Calculated properties

Calculations on the reaction N-H* + RuO4 → N-RuO3(OH)* on (101) face of α-cristobalite (SiO2) bearing 4.9 NH2 groups per square nanometer (1.63 nm² supercell, gas pressure 10 Pa) with transition-state theory on rev-vdW-DF2//r2SCAN+rVV10 (remark: this method missed its lab check on sticking probabilities; the slab has a lower form; the surface is metastable, as it has a lower form) yield a Arrhenius activation energy of the reaction from the adsorbed state (250 °C) of 1.22 eV, a log10 of the rate constant of the reaction from the adsorbed state in s⁻¹ (250 °C) of 0.6, a log10 of the reverse rate constant in s⁻¹ (250 °C) of 9.2 and a log10 of the forward rate per site in s⁻¹, ignoring the reverse reaction (250 °C) of -8.6.
Calculations on MoOF4 adsorbed on a full inhibitor layer of bis(dimethylamino)dimethylsilane (bound by SiMe2(NMe2)2 → SiC6H17N2* + ½ H2; 2.0 per nm²), less one molecule per cell, on bare Mo(110) (1.54 nm² cell) with r2SCAN+rVV10 yield a shortest distance from the molecule's O to the surface's Mo of 2.05 Å, a shortest distance from the molecule's Mo to the surface's Mo of 2.60 Å, a height of the precursor's Mo above the undisturbed layer's top heavy atom of -2.7 Å and a net Bader charge of the adsorbed molecule of -2.41 e.
Calculations on the vapor-phase conversion of IrF6 and TiCl4 into IrClF5 and TiCl3F by exchange of ligands with transition-state theory with Eckart tunneling on ωB97M-V//ωB97X-D3(BJ) (remark: not checked against measurements; strong spin-orbit coupling is left out) yield a log10 of the reaction probability per collision (100 °C, high-pressure limit) of -13.3, a log10 of the reaction probability per collision (200 °C, high-pressure limit) of -11.3, a log10 of the reaction probability per collision (300 °C, high-pressure limit) of -10.0 and a log10 of the reaction probability per collision (400 °C, high-pressure limit) of -9.1.
With DFT-PBEsol, we obtain for a Ta vacancy in a stack of monoclinic HfO2(001) between TaN(001) electrodes (outermost electrode layer at interface 1, site coordinated by 4 N + 1 O, 7.5×10¹³ cm⁻²) (remark: one site in one model; includes another atom's leaving its site; includes a wider rearrangement of the stack; not checked against measurements) a formation energy at the electrode's Fermi level (against bcc Ta) of 0.17 eV.
Calculations on thermal ALD, film: CoSi2, starting surface: CoSi2(111), Si-terminated, pulse sequence: Co(CO)3(NO), SiCl4, H2 (doses: 10 Pa for 2 s then 100 Pa for 10 s then 100 Pa for 10 s, with 5 s purges) with a mean-field microkinetic model on RPBE//rev-vdW-DF2 (worse than guessing on published processes) (remark: this model missed its lab check; the model has no sink for the precursor's carbon, so any that stays limits growth; no growth of CoSi2; that may be false, as this functional puts deposition too far uphill) yield a net Co growth per cycle (400 °C) of 0.00 atoms/nm² and a net Si growth per cycle (400 °C) of 0.00 atoms/nm².
With LAK, we obtain for Al on Si's site in a stack of amorphous SiO2 between W(110) electrodes with 1.8 more O per nm² (9.5 Å from the electrode's outer plane at interface 1, in the amorphous SiO2, at a site bonded to 4 O, 8.8×10¹³ per cm²) (remark: one site in one model; a lone defect's would differ; not checked against measurements) a formation energy at the electrode's Fermi level (against fcc Al and Si) of -0.05 eV.
With LAK on r2SCAN geometries, we obtain for an O atom (bonded to 3 Ga at 1.81 to 2.09 Å) in amorphous In-Ga-Zn oxide (In:Ga:Zn = 1:2:1) (defect-free, quenched sample 2) (remark: such values missed their lab check; a learned potential made the glass; the sign means little, as η is near 1) a quadrupole coupling C_Q of ¹⁷O of 4.43 MHz.
Calculations on TiI4 adsorbed on clean (0001) surface of ruthenium (1.01 nm² of surface per supercell) with transition-state theory on optB88-vdW//r2SCAN+rVV10 (remark: not checked against measurements) yield a Arrhenius activation energy of molecular desorption (250 °C) of 4.56 eV, a log10 of the rate constant of molecular desorption in s⁻¹ (150 °C) of -36.4, a log10 of the rate constant of molecular desorption in s⁻¹ (250 °C) of -26.0, a log10 of the rate constant of molecular desorption in s⁻¹ (350 °C) of -18.9 and a log10 of the rate constant of molecular desorption in s⁻¹ (450 °C) of -13.9.
With rev-vdW-DF2, we obtain for Sc(CH3CH(CH2)CH3)Cl2/Al3Sc(111) (Al/Sc-terminated) a shortest bond from adsorbate Sc to surface Al of 2.82 Å, a shortest bond from adsorbate Sc to surface Sc of 3.54 Å, a shortest bond from adsorbate C to surface Sc of 2.59 Å, a shortest bond from adsorbate H to surface Sc of 2.26 Å, a shortest bond from adsorbate Cl to surface Sc of 2.58 Å and a longest Sc-C bond length within the adsorbate of 2.67 Å.
With rev-vdW-DF2, we obtain for subsurface interstitial B under the ferromagnetic Co(0001) surface (2.1 B atoms/nm², most stable site 2.15 to 4.3 Å deep) a largest displacement of a host atom of 0.18 Å and a strain energy of the host lattice of 0.70 eV.
Calculations on the band of the Si-Si stretch of SiH2 bonded to two Si (mixed with the motion of the slab's own bonds; the higher in wavenumber of 2 such; one mode per cell) at the reacting site before the step SiH2* → Si* + H2(g) (bridging the two atoms of one dimer (Si and Si)) on (001)-oriented silicon (2×1 surface, bare apart from the active site) (computational cell 2.4 nm² in area) with rev-vdW-DF2 yield a harmonic wavenumber of 494 cm-1.
With RPBE//r2SCAN+rVV10, we obtain for the reaction NH2* + H* → NH3(g) (recombinative desorption) at two neighbouring top atoms (Ga-NH2 and Ga-H) on biaxially strained (−1.5%) GaN(0001) with H termination outside the reaction site (θ(H) = 3/4, in-plane cell area 1.02 nm²) (remark: r2SCAN+rVV10 missed its lab check on barriers; the surface rearranged as it relaxed) an activation barrier of 1.47 eV, a reverse barrier (from the adsorbed products) of 0.47 eV and an overall barrier (largest rise from any state to a later one, desorption included) of 2.11 eV.